Computed values

formula & symmetry & theory & result \\
\hline
LaAu & Pnma & DFT (r2SCAN) & lanthanum 5d density of states at the Fermi energy per eV per lanthanum atom 0.95; lanthanum 4f density of states at the Fermi energy per eV per lanthanum atom 0.12; gold 5d density of states at the Fermi energy per eV per gold atom 0.050 \\
La6Ge3I5 & C2/m & r2SCAN+rVV10 & lanthanum 5d density of states at the Fermi energy per eV per lanthanum atom 0.44; lanthanum 4f density of states at the Fermi energy per eV per lanthanum atom 0.027; germanium 4s density of states at the Fermi energy per eV per germanium atom 0.00; germanium 4p density of states at the Fermi energy per eV per germanium atom 0.057; iodine 5p density of states at the Fermi energy per eV per iodine atom 0.019 \\
orthorhombic Eu3LaSi4 & Pmm2, No. 25 & DFT (r2SCAN) & lanthanum 5d density of states at the Fermi energy per eV per lanthanum atom 0.50; lanthanum 4f density of states at the Fermi energy per eV per lanthanum atom 0.047; europium 5d density of states at the Fermi energy per eV per europium atom 0.50; europium 4f density of states at the Fermi energy per eV per europium atom 0.62; silicon 3p density of states at the Fermi energy per eV per silicon atom 0.14 \\
trigonal Ga2Au2YSr & P-3m1, No. 164 & DFT (r2SCAN) & strontium 4d density of states at the Fermi energy per eV per strontium atom 0.41; yttrium 4d density of states at the Fermi energy per eV per yttrium atom 0.72; gold 5d density of states at the Fermi energy per eV per gold atom 0.11; gallium 4s density of states at the Fermi energy per eV per gallium atom 0.015; gallium 4p density of states at the Fermi energy per eV per gallium atom 0.62 \\
monoclinic Hf3ScC4 & P2/c, No. 13 & DFT (r2SCAN) & scandium 3d density of states at the Fermi energy per eV per scandium atom 0.20; hafnium 5d density of states at the Fermi energy per eV per hafnium atom 0.14; carbon 2p density of states at the Fermi energy per eV per carbon atom 0.38 \\
orthorhombic Ni6AsP & Amm2, No. 38 & DFT (r2SCAN) & nickel 3d density of states at the Fermi energy per eV per nickel atom 0.74; arsenic 4s density of states at the Fermi energy per eV per arsenic atom 0.063; arsenic 4p density of states at the Fermi energy per eV per arsenic atom 0.39; phosphorus 3p density of states at the Fermi energy per eV per phosphorus atom 0.33 \\
tetragonal Ga4PtPd3Ca2 & P-4m2, No. 115 & DFT (r2SCAN) & calcium 3d density of states at the Fermi energy per eV per calcium atom 0.42; palladium 4d density of states at the Fermi energy per eV per palladium atom 0.28; platinum 5d density of states at the Fermi energy per eV per platinum atom 0.28; gallium 4s density of states at the Fermi energy per eV per gallium atom 0.071; gallium 4p density of states at the Fermi energy per eV per gallium atom 0.59 \\
rhombohedral TaBS & R-3m, No. 166 & r2SCAN+rVV10 & tantalum 5d density of states at the Fermi energy per eV per tantalum atom 0.33; boron 2p density of states at the Fermi energy per eV per boron atom 0.043; sulfur 3p density of states at the Fermi energy per eV per sulfur atom 0.075 \\
Ca3AgIn3Si2 & P-62m & DFT (r2SCAN) & calcium 3d density of states at the Fermi energy per eV per calcium atom 0.12; silver 4d density of states at the Fermi energy per eV per silver atom 0.046; indium 5s density of states at the Fermi energy per eV per indium atom 0.082; indium 5p density of states at the Fermi energy per eV per indium atom 0.16; silicon 3p density of states at the Fermi energy per eV per silicon atom 0.16 \\
trigonal Mn2TlRb3Br9 & P-3m1, No. 164 & r2SCAN+U+rVV10 & thallium 6s density of states at the Fermi energy per eV per thallium atom 0.82; thallium 6p density of states at the Fermi energy per eV per thallium atom 0.002; manganese 3d density of states at the Fermi energy per eV per manganese atom 0.094; bromine 4p density of states at the Fermi energy per eV per bromine atom 0.12 \\
hexagonal Sn3RhNi2Sc3 & P-62m, No. 189 & DFT (r2SCAN) & scandium 3d density of states at the Fermi energy per eV per scandium atom 0.48; nickel 3d density of states at the Fermi energy per eV per nickel atom 0.27; rhodium 4d density of states at the Fermi energy per eV per rhodium atom 0.19; tin 5s density of states at the Fermi energy per eV per tin atom 0.008; tin 5p density of states at the Fermi energy per eV per tin atom 0.18 \\
monoclinic AlNiZr2 & P2_1/m, No. 11 & DFT (r2SCAN) & zirconium 4d density of states at the Fermi energy per eV per zirconium atom 0.95; nickel 3d density of states at the Fermi energy per eV per nickel atom 0.45; aluminum 3p density of states at the Fermi energy per eV per aluminum atom 0.20 \\
hexagonal Zr4SiC2P & P-6m2, No. 187 & DFT (r2SCAN) & zirconium 4d density of states at the Fermi energy per eV per zirconium atom 0.58; silicon 3p density of states at the Fermi energy per eV per silicon atom 0.11; carbon 2p density of states at the Fermi energy per eV per carbon atom 0.042; phosphorus 3p density of states at the Fermi energy per eV per phosphorus atom 0.077 \\
Pd8CuTe2 & Immm & DFT (r2SCAN) & palladium 4d density of states at the Fermi energy per eV per palladium atom 0.31; copper 3d density of states at the Fermi energy per eV per copper atom 0.15; tellurium 5s density of states at the Fermi energy per eV per tellurium atom 0.060; tellurium 5p density of states at the Fermi energy per eV per tellurium atom 0.46 \\
orthorhombic Ir2Rh3V3 & Immm, No. 71 & DFT (r2SCAN) & vanadium 3d density of states at the Fermi energy per eV per vanadium atom 1.06; rhodium 4d density of states at the Fermi energy per eV per rhodium atom 0.50; iridium 5d density of states at the Fermi energy per eV per iridium atom 0.46 \\
orthorhombic AuWNb14 & Cmmm, No. 65 & DFT (r2SCAN) & niobium 4d density of states at the Fermi energy per eV per niobium atom 0.84; tungsten 5d density of states at the Fermi energy per eV per tungsten atom 0.43; gold 5d density of states at the Fermi energy per eV per gold atom 0.17 \\
Ca3AgZn3 & C2/m & DFT (r2SCAN) & calcium 3d density of states at the Fermi energy per eV per calcium atom 0.69; silver 4d density of states at the Fermi energy per eV per silver atom 0.033; zinc 3d density of states at the Fermi energy per eV per zinc atom 0.006 \\
orthorhombic ZrB (zirconium monoboride) & Pnma, No. 62 & DFT (r2SCAN) & zirconium 4d density of states at the Fermi energy per eV per zirconium atom 0.93; boron 2p density of states at the Fermi energy per eV per boron atom 0.15 \\
tetragonal Rh4TiMg2Ge & P4/mmm, No. 123 & DFT (r2SCAN) & titanium 3d density of states at the Fermi energy per eV per titanium atom 0.51; rhodium 4d density of states at the Fermi energy per eV per rhodium atom 0.27; germanium 4s density of states at the Fermi energy per eV per germanium atom 0.014; germanium 4p density of states at the Fermi energy per eV per germanium atom 0.19 \\
triclinic Pt2RuNi8 & P-1, No. 2 & DFT (r2SCAN) & nickel 3d density of states at the Fermi energy per eV per nickel atom 1.02; ruthenium 4d density of states at the Fermi energy per eV per ruthenium atom 0.83; platinum 5d density of states at the Fermi energy per eV per platinum atom 0.50 \\
tetragonal NiMo2 & I4/mmm, No. 139 & DFT (r2SCAN) & molybdenum 4d density of states at the Fermi energy per eV per molybdenum atom 0.76; nickel 3d density of states at the Fermi energy per eV per nickel atom 0.68 \\
orthorhombic InCaBa2Te5 & Cmc2_1, No. 36 & r2SCAN+rVV10 & barium 5d density of states at the Fermi energy per eV per barium atom 0.10; calcium 3d density of states at the Fermi energy per eV per calcium atom 0.10; indium 5s density of states at the Fermi energy per eV per indium atom 0.008; indium 5p density of states at the Fermi energy per eV per indium atom 0.061; tellurium 5s density of states at the Fermi energy per eV per tellurium atom 0.006; tellurium 5p density of states at the Fermi energy per eV per tellurium atom 0.85 \\
orthorhombic InZn3Ba2 & Fmmm, No. 69 & DFT (r2SCAN) & barium 5d density of states at the Fermi energy per eV per barium atom 1.08; zinc 3d density of states at the Fermi energy per eV per zinc atom 0.008; indium 5s density of states at the Fermi energy per eV per indium atom 0.039; indium 5p density of states at the Fermi energy per eV per indium atom 1.44 \\
Ni9PdAl2 & P4/mmm & DFT (r2SCAN) & nickel 3d density of states at the Fermi energy per eV per nickel atom 0.78; palladium 4d density of states at the Fermi energy per eV per palladium atom 0.64; aluminum 3p density of states at the Fermi energy per eV per aluminum atom 0.16 \\
tetragonal SnRh2LaAs & P4/nmm, No. 129 & DFT (r2SCAN) & arsenic 4p density of states at the Fermi energy per eV per arsenic atom 0.22 \\
rhombohedral Au4Ir3RhLa8 & R-3m, No. 166 & DFT (r2SCAN) & lanthanum 5d density of states at the Fermi energy per eV per lanthanum atom 0.48; lanthanum 4f density of states at the Fermi energy per eV per lanthanum atom 0.054; rhodium 4d density of states at the Fermi energy per eV per rhodium atom 0.076; iridium 5d density of states at the Fermi energy per eV per iridium atom 0.078; gold 5d density of states at the Fermi energy per eV per gold atom 0.026 \\
tetragonal Hf4Se & I-42d, No. 122 & DFT (r2SCAN) & hafnium 5d density of states at the Fermi energy per eV per hafnium atom 0.27; selenium 4p density of states at the Fermi energy per eV per selenium atom 0.032 \\
rhombohedral Zn8AgSc3 & R3m, No. 160 & DFT (r2SCAN) & scandium 3d density of states at the Fermi energy per eV per scandium atom 1.14; silver 4d density of states at the Fermi energy per eV per silver atom 0.050; zinc 3d density of states at the Fermi energy per eV per zinc atom 0.012 \\
monoclinic Pt4Pd3Nb2 & C2/m, No. 12 & DFT (r2SCAN) & niobium 4d density of states at the Fermi energy per eV per niobium atom 0.83; palladium 4d density of states at the Fermi energy per eV per palladium atom 0.30; platinum 5d density of states at the Fermi energy per eV per platinum atom 0.34 \\
monoclinic RhLa8Sb2 & C2/m, No. 12 & DFT (r2SCAN) & lanthanum 5d density of states at the Fermi energy per eV per lanthanum atom 0.81; lanthanum 4f density of states at the Fermi energy per eV per lanthanum atom 0.077; rhodium 4d density of states at the Fermi energy per eV per rhodium atom 0.11; antimony 5s density of states at the Fermi energy per eV per antimony atom 0.012; antimony 5p density of states at the Fermi energy per eV per antimony atom 0.095 \\
monoclinic Al11RhLa & C2/m, No. 12 & DFT (r2SCAN) & lanthanum 5d density of states at the Fermi energy per eV per lanthanum atom 0.56; lanthanum 4f density of states at the Fermi energy per eV per lanthanum atom 0.17; rhodium 4d density of states at the Fermi energy per eV per rhodium atom 0.35; aluminum 3p density of states at the Fermi energy per eV per aluminum atom 0.22 \\
triclinic Ir4Rh5W & P1, No. 1 & DFT (r2SCAN) & tungsten 5d density of states at the Fermi energy per eV per tungsten atom 0.70; rhodium 4d density of states at the Fermi energy per eV per rhodium atom 0.97; iridium 5d density of states at the Fermi energy per eV per iridium atom 0.86 \\